Calculated properties

compound & theory & shortest distance across [Å] & interface dipole [eV] \\
\hline
Fddd TiGe2(111) on I-42m Ag2ZnSnS4(110) & r2SCAN+rVV10 & 2.38 & -0.73 \\
tetragonal IrO$_{2}$ (110)/orthorhombic Cu$_{2}$HgSiS$_{4}$ (110) junction & r2SCAN+rVV10 & 1.93 & 1.21 \\
cubic LaNi$_{2}$ (100)/hexagonal AlN (11$\bar{2}$0) junction & r2SCAN+rVV10 & 1.90 & -0.63 \\
tetragonal Pt$_{2}$Si (100)/GaSe (0001) (P6$_{3}$/mmc) junction & r2SCAN+rVV10 & 2.64 & 0.94 \\
P-6m2 MoC(10-10) on R-3m NaYS2(10-14) & r2SCAN+rVV10 & 1.82 & 1.99 \\
Fm-3m Pd(110) on Pnnm InS(100) & r2SCAN+rVV10 & 2.24 & -0.82 \\
P4/mbm Mo3B2(100) on R-3m BaNiF6(11-20) & r2SCAN+rVV10 & 1.96 & -2.57 \\
Pnma Pd3B(010) on P21 Te2O5(001) & r2SCAN+rVV10 & 2.25 & -0.86 \\
Pnma PtSi(100) on F-43m AlP(110) & r2SCAN+rVV10 & 2.20 & 0.23 \\
tetragonal SrHCl (001)/cubic ZnGa$_{2}$O$_{4}$ (100) junction & r2SCAN+rVV10 & 2.37 & -1.12 \\
cubic TiRe (110)/rhombohedral BiFeO$_{3}$ (11$\bar{2}$0) junction & r2SCAN+rVV10 & 2.01 & 1.46 \\
cubic PrH$_{2}$ (111)/rhombohedral Al$_{2}$O$_{3}$ (0001) junction & r2SCAN+rVV10 & 1.67 & 0.66 \\
W (110) (Im$\bar{3}$m)/hexagonal In$_{2}$Se$_{3}$ (10$\bar{1}$0) junction & r2SCAN+rVV10 & 2.51 & 0.25 \\
cubic ScAs (100)/cubic NiO (100) junction & r2SCAN+rVV10 & 2.08 & 0.18 \\
hexagonal Ru (0001)/cubic RuSi (110) junction & r2SCAN+rVV10 & 2.30 & -0.08 \\
orthorhombic Ag$_{3}$Sn (100)/hexagonal InN (10$\bar{1}$0) junction & r2SCAN+rVV10 & 2.18 & -0.12 \\